First-principles data

With PBEsol, we obtain for the (101) surface plane of RbFe<sub>2</sub>Bi<sub>2</sub> [No. 139] (3.5 Å film) a workfunction of 3.7 eV.

With HSE06, we obtain for zinc blende AlP [No. 216] a calculated energy band gap of 2.4 eV. When AlP (F-43m) is measured, the band gap is 2.45 eV (300 K, indirect).

With r²SCAN+rVV10, we obtain for the (100) surface of Pd2SnGe [Pmn21] (7.1 Å film) (remark: doubtful: it includes the strain energy of another functional's geometry) a surface energy of 1.4 J/m2.

With HSE06@PBE, we obtain for the (100) surface plane of Te<sub>8</sub>S [No. 5] (11.0 Å film) (remark: doubtful: the k-points may have missed a band edge, or a crossing of bands) a calculated minimum direct band gap of 1.326 eV.

Calculations on Bi<sub>2</sub>Sb<sub>2</sub>Se<sub>3</sub>TeS<sub>2</sub> [No. 6] with PBE+D3(BJ) yield an E<sub>mix</sub> (ref. Bi<sub>2</sub>Sb<sub>2</sub>Se<sub>3</sub>Te<sub>3</sub> and Bi<sub>2</sub>Sb<sub>2</sub>Se<sub>3</sub>S<sub>3</sub>, both R3m) of 4.446 meV atom⁻¹.

With PW91, we obtain for the (100) surface of orthorhombic MgGeN2 [Pna21] (8.3 Å film) an electron affinity (EA) of 3.3 eV.

With PBE+D3(BJ), we obtain for a 2D form of As<sub>2</sub>Te<sub>3</sub> [No. 12] (1 layer) a mean distance to the closest neighbouring atom of 2.732 Å, a thickness between the outermost atoms of 6.112 Å, a lattice constant a of 4.000 Å and a unit-cell edge length b of 9.900 Å.

Calculations on Sb4SSeTe4 [Cm] with GLLB-SC yield an average electron effective mass of 0.31 m_e.

With rev-vdW-DF2, we obtain for ordered MoS<sub>0.5</sub>Se<sub>1.5</sub> [No. 156] a lattice constant a of 3.268 Å and a lattice parameter c of 12.84 Å.

With PBE, we obtain for the (001) surface plane of cubic CsO<sub>4</sub>Cl (8.1 Å film) a calculated energy band gap of 5.4 eV.

With PBE, we obtain for α-CsPbI<sub>3</sub> [No. 221] a hole effective mass (harmonic mean over directions) of 0.156 m_e.

With PET-OMat-S (machine-learned potential), we obtain for tin incorporated on the germanium sublattice in Y<sub>2</sub>Ti<sub>2</sub>GeSi [No. 99] (1 in 4) a substitution energy E<sub>sub</sub> of 0.7 eV.